With r²SCAN, we obtain for the (001) surface of TiAu2 in I4/mmm (ending in Au over Ti) an outward relaxation of surface Au atoms relative to the slab center of 0.04 Å. With r²SCAN, we obtain for BaPd₂O₃ (101) in I4₁/amd (a half-occupied layer of Pd termination above BaO) an outward relaxation of surface Pd atoms relative to the slab center of -0.04 Å. With r2SCAN+rVV10, we obtain for the (100) surface of CsPO2S in P-1 (ending in O over CsS) an outward relaxation of surface O atoms relative to the slab center of -0.05 Å. With r²SCAN, we obtain for Zn₃(HPO₄)(SeO₃)₂·H₂O (011) in P1̄ (ZnHSe termination above O) an outward relaxation of surface H atoms relative to the slab center of -0.84 Å, an outward relaxation of surface Se atoms relative to the slab center of 0.20 Å and an outward relaxation of surface Zn atoms relative to the slab center of -0.74 Å.